Q: What does DFT (PBEsol) give for the point defect Te_Bi in ullmannite-type BiIrSe (1 in 8) (remark: doubtful)?
A: The substitution energy is 0.01 eV.

Task: estimate the DFT (r2SCAN) result for the point defect Al_Ga (5-fold site) in intermetallic SrPtCuGa2 (#67) (1 in 12).
Answer: substitution energy 0.15 eV

Task: estimate the optB88-vdW result for the point defect Bi_Se (site 3 of 4) in TiHf3Se4Te4 (#156) (1 in 12) (remark: doubtful: it includes the strain energy of another functional's geometry).
Answer: substitution energy 2.85 eV

Q: What does r²SCAN+D3(BJ)-ATM+SOC give for the point defect Sn_Al in intermetallic Sc9ZrAl2 (#123) (1 in 4)?
A: The substitution energy is -0.91 eV.

Q: What does DFT (PBEsol) give for Cu substituting for Hg (next to 1 Cl and 1 P) in Hg2PCl2 (C2/m) (1 in 12)?
A: The substitution energy is 0.85 eV.

Q: What does hybrid DFT (HSE06) give for the point defect Mn_Si in D88 Zr5Si3 (1 in 12)?
A: The substitution energy is 3.18 eV.

Task: estimate the r²SCAN+rVV10 result for the point defect C_O (3-fold site) in palladium silver oxide PdAgO3 (#65) (1 in 18) (remark: doubtful: it includes the strain energy of another functional's geometry).
Answer: substitution energy 3.73 eV

Q: What does DFT (LDA) give for the point defect Ag_Cu (site 1 of 2) in copper indium aluminum oxide Cu2InAlO4 (#51) (1 in 8)?
A: The substitution energy is 0.48 eV.

Task: estimate the DFT (r2SCAN) result for the point defect Ta_Zr in intermetallic Hf6Zr2Mn (#189) (1 in 6).
Answer: substitution energy 0.23 eV

Q: What does DFT (PBEsol) give for Fe substituting for Au in Ni4AuS8 (F-43m) (1 in 4)?
A: The substitution energy is -1.59 eV.

Task: estimate the MACE-MPA-0 (machine-learned potential) result for Au substituting for Si in A15 Mo3Si (Pm-3n) (1 in 8).
Answer: substitution energy 1.88 eV

Q: What does r²SCAN+rVV10 give for the point defect Ni_S in beta-gallium(II) sulfide (#194) (1 in 16)?
A: The substitution energy is 3.32 eV.

Task: estimate the hybrid DFT (HSE06) result for the point defect La_Ba in barium gold silicide BaAu3Si (#12) (1 in 6).
Answer: substitution energy -0.31 eV

Q: What does hybrid DFT (HSE06) give for the point defect Na_Sn in stannite copper cadmium tin selenide (#121) (1 in 4) (remark: doubtful: it includes the strain energy of another functional's geometry)?
A: The substitution energy is 2.28 eV.

Q: What does BEEF-vdW give for Cl substituting for F (site 2 of 3) in Pd2F5 (P-1) (1 in 20) (remark: doubtful: it includes the strain energy of another functional's geometry)?
A: The substitution energy is 1.29 eV.

Q: What does r²SCAN+rVV10 give for the point defect Sn_Mg (4-fold site) in β′-Mg9Si5 (1 in 18)?
A: The substitution energy is 1.41 eV.

Q: What does BEEF-vdW give for the point defect Sn_Al (next to 8 Al and 4 Zr) in intermetallic ZrTi2Al5 (#139) (1 in 25) (remark: doubtful: it includes the strain energy of another functional's geometry)?
A: The substitution energy is 0.82 eV.

Q: What does hybrid DFT (HSE06) give for the point defect N_O (next to 1 W) in h-tungsten(VI) oxide (#193) (1 in 18) (remark: doubtful: it includes the strain energy of another functional's geometry)?
A: The substitution energy is 4.98 eV.

Task: estimate the DFT (r2SCAN) result for the point defect Mn_Ru in intermetallic Ta6CrRu (#139) (1 in 4).
Answer: substitution energy 1.28 eV

Q: What does AM05 give for the point defect Ga_Al (6-fold site) in brownmillerite-type dicalcium aluminate (1 in 8) (remark: doubtful: it includes the strain energy of another functional's geometry)?
A: The substitution energy is 2.94 eV.

Q: What does MACE-MPA-0 (machine-learned potential) give for the point defect P_N (5-fold site) in Li2CsH6N3 (#63) (1 in 12)?
A: The substitution energy is 0.78 eV.

Task: estimate the hybrid DFT (HSE06) result for Hg substituting for Al (site 6 of 6) in Al8As7Sb (Pmm2) (1 in 16) (remark: doubtful: it includes the strain energy of another functional's geometry).
Answer: substitution energy 1.92 eV

Q: What does r²SCAN+rVV10 give for Zn substituting for B (site 1 of 2) in InAl3B2As6 (P1) (1 in 8) (remark: doubtful: it includes the strain energy of another functional's geometry)?
A: The substitution energy is -1.92 eV.

Task: estimate the DFT (PBEsol) result for Hg substituting for Ag (site 1 of 2) in Ag3BiSe4 (I-42m) (1 in 12).
Answer: substitution energy -0.41 eV